Calculated properties

Task: estimate the r2SCAN+rVV10 result for V2FeCo(331) in Fm-3m, cubic.
Answer: work function 4.32 eV

Task: estimate the r2SCAN result for SrMn3S4 in P2/c, monoclinic.
Answer: net magnetic moment 0.00 μB/atom

Q: What does r2SCAN give for antiperovskite MgCo3C(110) in Pm-3m, cubic?
A: The work function is 4.35 eV.

Task: estimate the r2SCAN result for PtAu2O5 in P2_1/c, monoclinic.
Answer: calculated least direct gap 0.94 eV

Task: estimate the r2SCAN+rVV10 result for Li2MgAs2 in P31m, trigonal.
Answer: formation energy -0.57 eV/atom

Q: What does r2SCAN give for GaSiO2 in Amm2, orthorhombic?
A: The density is 3.29 g/cm³, the energy above competing phases is 74 meV/atom, the cohesive energy is 5.49 eV/atom and the states at Fermi level is 0.10 per eV per atom.

Q: What does r2SCAN+U give for Ni2InGaO5 in P-1?
A: The volume is 10.9 Å³/atom.

Q: What does r2SCAN+rVV10 give for La2CoSb3 in P63/mmc?
A: The formation energy is -0.72 eV/atom.

Task: estimate the r2SCAN result for SrNi2B2 in Cmcm, orthorhombic.
Answer: density 5.02 g/cm³, cohesive energy 5.09 eV/atom and states at Fermi level 0.335 per eV per atom

Q: What does r2SCAN+U give for BiFe2SbO6 in R3, rhombohedral?
A: The volume is 12.9 Å³/atom.

Task: estimate the r2SCAN+rVV10 result for BiAuHfTe4 in P-3m1, trigonal.
Answer: formation energy -0.41 eV/atom

Task: estimate the r2SCAN result for ZnCo3N4 in P-43m, cubic.
Answer: formation energy 0.21 eV/atom